First-principles data

AlGa₂N₄Sc (P4̄2m), neutral scandium-on-aluminum antisite defect (ScAl), 32-atom cell
functional: DFT-PBEsol
mean radial shift ⟨Δr⟩ of the defect's first neighbours (negative if inward): 0.153 Å
largest host-atom relaxation distance: 0.153 Å

wurtzite GaP (P63mc), (11-20) surface, 11.5 Å film
functional: optB88-vdW
electron affinity (EA): 3.97 eV
measured: GaP (cubic, F-43m): electron affinity = 4 eV

Cu (Fm-3m), (110) surface, 19.3 Å film
functional: DFT-PBE
γ_surf: 1.51 J m⁻²
measured: Cu (fcc, Fm-3m): mean surface energy = 1.7 J/m²

wolframite-type MgO₄W (001), 7.5 Å film
functional: DFT-PBE
γ_surf: 1.13 J m⁻²

Ge₅SSe₂Te₂ (010) (Cm), 4.0 Å film
functional: PET-OMat-S (machine-learned potential)
γ_surf: 0.12 J m⁻²

Cs₂INO₈ (I4̄m2)
functional: DFT (LDA)
enthalpy of formation: -0.71 eV per atom

CoMo₂ (101) (I4/mcm), 7.4 Å film
functional: EAM (force field)
γ_surf: 2.26 J m⁻²

CaO₆Ru₂Sr (I4̄2m)
functional: DFT-PBEsol
density: 6.122 g/cc
avg. NN distance r_NN: 2.065 Å
a-axis length: 5.420 Å
cell length c: 7.863 Å
mean nearest-neighbour (NN) distance of strontium for a coordination number of 12: 2.752 Å
mean nearest-neighbour (NN) distance of calcium for a coordination number of 12: 2.743 Å

CoPW (010) (Pnma), 3.8 Å film
functional: DFT-PBE
γ_surf: 2.24 J m⁻²

w-BN (P6₃mc), neutral lithium interstitial (Liᵢ), under +1.5% of biaxial strain in the (0001) plane, 48-atom cell
functional: DFT-PBE
largest host-atom relaxation distance: 0.115 Å

AlB₄Ir₄Zn (110) (C2/m), 11.3 Å film
functional: DFT-PBE
average DOS within approximately ±0.2 eV of the Fermi level: 0.478 states/eV per atom

AgCo (110) (P4/nmm), 5.8 Å film
functional: PET-OMat-S (machine-learned potential)
γ_surf: 1.30 J m⁻²

AlGaInSb₃ (P3m1), neutral antimony vacancy (VSb) (next to 1 Al and 3 In), 24-atom cell
functional: DFT-PBE
remark: doubtful: the cell isn't fully relaxed
net spin magnetization integrated over the cell: 0.492 Bohr magnetons
largest on-site spin moment: 0.091 Bohr magnetons

CdTe₂Zn (110) (I4̄2d), 11.1 Å film
functional: DFT-PBE
γ_surf: 0.26 J m⁻²

GeLi₂S₄Sr (I4̄2m), aluminum replacing germanium (AlGe), under +0.8% of biaxial strain in the (001) plane, 1 in 4
functional: DFT (LDA)
substitutional energy: -0.32 eV

LiNbO3-type LiO₃Ta, neutral interstitial oxygen (Oᵢ), 40-atom cell
functional: DFT-PBEsol
largest host-atom relaxation distance: 0.758 Å